DFT results

Crystal  Space group  System  Functional  Remark  Isotropic ²⁹Si hyperfine parameter A_iso [MHz]  Anisotropic ²⁹Si hyperfine constant b (A∥ = a + 2b) [MHz]
4H-SiC  -  substitutional silver impurity at the silicon site (Ag(Si)), 4H polytype, charge -2, spin 1/2, on the hexagonal site of Si, about C1 symmetry, nucleus: Si with 4 C at 1.83 to 1.90 Å, 4.94 Å from the atom with the most spin  DD-PBE0 on HSE06 geometries  rough, as it's sensitive to the k-mesh; the isotropic part lacks core polarization  15.6  -0.83
beta-Si3N4  P63/m  hafnium–hafnium complex (Hf(Si)–Hf(Si)), charge -1, spin 1/2, about C1 symmetry, nucleus: Si with 4 N at 1.67 to 1.77 Å, 3.07 Å from the atom with the most spin  HSE  the isotropic part lacks core polarization  -19.5  -1.82
diamond cubic Si  Fd-3m  Bi on Si's site next to Se on Si's site, charge 0, spin 1/2, about C3v symmetry, nucleus: Si with 4 Si at 2.36 to 2.37 Å, 5.81 Å from the atom with the most spin, mean of 6 alike  r2SCAN on HSE06 geometries  probably depends on the cell's size; the isotropic part lacks core polarization  -19.5  -0.48
Si2N2O  Cmc21  F on O's site next to F on O's site, charge -1, spin 1/2, about Cs symmetry, nucleus: Si with 1 O at 1.64 Å and 3 N at 1.72 to 1.73 Å, 3.03 Å from the atom with the most spin, mean of 2 alike  PBEsol on HSE06 geometries  this charge is never the stable one; the isotropic part lacks core polarization  -33.7  -1.74
zircon-type HfSiO4  -  vacancy–boron complex (V(O)–B(Si)), charge +2, spin 1/2, about Cs symmetry, nucleus: Si with 4 O at 1.62 to 1.63 Å, 3.34 Å from the atom with the most spin, mean of 2 alike  r2SCAN on HSE06 geometries  the isotropic part lacks core polarization  3.50  -0.28
alpha-quartz SiO2  P3221  Al on Si's site next to S on O's site, charge +2, spin 1/2, about C1 symmetry, nucleus: Si with 3 O at 1.58 to 1.59 Å and 1 S at 2.35 Å, 2.35 Å from the atom with the most spin  r2SCAN on HSE06 geometries  the isotropic part lacks core polarization  23.1  0.95
zinc-blende Si0.5Ge0.5  F-43m  substitutional iridium impurity at the silicon site (Ir(Si)), an ordered alloy, charge 0, spin 1/2, about C3v symmetry, nucleus: Si with 4 Ge at 2.40 Å, 7.93 Å from the atom with the most spin, mean of 3 alike  PBEsol on HSE06 geometries  rough, as it's sensitive to the k-mesh; the isotropic part lacks core polarization  -3.30  -1.24